Compound  Symmetry  Case  Theory  Remark  Result
amorphous-phase As2Se3  -  one Ar atom, at the migration bottleneck of one glass model, centred 2.15 Å from the nearest atom before gas insertion, tightest contact 3.10 Å from guest Ar to host Se  r2SCAN+rVV10  a learned potential made the glass; one of the path's saddles is unconfirmed, so the barrier may be too low; a lower path may be missing; the top is approximate, as no saddle converged  hop length 5.0 Å; largest net atomic displacement in the glass network on barrier crossing 1.4 Å; diffusion barrier of that individual hop from its less stable site, with coarser settings 0.15 eV; ΔE‡ for that one hop from the deeper to the shallower site (coarser settings) 0.86 eV
Cl diffusion along the coincidence interface of Rh(111) with two sheets of graphene  -  near-coincidence match of 13:16 surface cells, in-plane rotation 13.9°, misfit accommodated by straining graphene -1.6% and -1.6%  r2SCAN+rVV10  the same calculation in r2SCAN missed its lab check; an idealized interface  E(substitutional Cl) − E(most stable Cl state there) 0.00 eV; relative stability of the Cl_Rh–V_Rh pair (energy above the most stable Cl state there) 0.52 eV; Cl interstitial(cy) energy relative to the Cl ground-state configuration there 0.00 eV
WC  P-6m2  WC-type structure, in tension along [0001], other stresses relaxed  r²SCAN  this method missed its lab check; in r2SCAN an instability sets in before the peak  ideal strength in tension (first peak of the true stress vs. strain curve) 111.9 GPa; normalised ideal strength σ_id/E 0.120
fluorinated monoclinic HfO2(-111) surface at a F coverage of 18.3 nm⁻²  -  reaction Hf* + 4 F* + 3 Hacnac(g) → Hf vacancy + HfF(acnac)3(g) + 3 HF(g) (acnac = 4-iminopent-2-en-2-olate) at a top Hf atom (originally bonded to 6 F; already out on the surface, 6.3 Å from its lattice site), surface: rebuilt, cell area: 1.31 nm²  HSE06-D3(BJ)//r2SCAN+rVV10  r2SCAN+rVV10 missed its lab check on which materials etch; the surface has many rebuilt forms, and lower ones may exist; the surface is metastable, as it has a lower form  overall energy of reaction per atom etched 2.72 eV
GaAs:Hf (F-43m, [Hf] = 1.4×10²¹ cm⁻³, 6.25% of the Ga sublattice)  -  periodic charge-neutral doping, pristine r2SCAN lattice constants, SOC not included  HSE06 on r2SCAN geometries  not checked against measurements; one dopant per cell can't show mixed charge states  number of free carriers per dopant atom in the host bands 0.00
a single Mg adatom on Nb(110)  -  -  transition-state theory on PBEsol with r2SCAN+rVV10's prefactor  the same calculation in r2SCAN+rVV10 missed its lab check on barriers; only a scale, as the barrier is under 3 kT  site-to-site jump frequency per path along the easiest direction at 100 °C 8.3e+10 s⁻¹; site-to-site jump frequency per path along the easiest direction at 250 °C 1.9e+11 s⁻¹; site-to-site jump frequency per path along the easiest direction at 400 °C 3.1e+11 s⁻¹
hydroxylated monoclinic HfO2(-111), with 2.3 terminal OH and 2.3 bridging OH per nm²  -  Zn atom (in HOZn; bonded to O, and to 2 O of the surface) of the adsorbed product of the step O-ZnEt* + H2O → O-Zn(OH)* + C2H6 (earlier: ZnEt2 binds at O-H and loses Et as C2H6), coverage 0.76 per nm²  PBEsol ΔSCF on r2SCAN+rVV10 geometries  its lab check passed, but had no case like this; its calibration, in a metal, may not carry over; the product may have lower forms  Zn 2p3/2 core ionization energy (relative to the vacuum level of the surface with no adsorbate, calibrated using one experimental peak) 1027.40 eV
Al3Ni2  P-3m1, trigonal  vacancy-mediated indium diffusion, In on an Ni site next to an Ni vacancy, the lowest-energy complex having In shifted to Al's site, μ limits set by elemental references or spontaneous vacancies, other phases excluded  PBEsol on r2SCAN geometries  the same calculation in r2SCAN missed its lab check; an upper bound; diffusion in real samples may be far faster  diffusion activation energy at the equilibrium vacancy concentration under Ni-rich conditions 3.73 eV; diffusion activation energy at the equilibrium vacancy concentration under Al-rich conditions 2.18 eV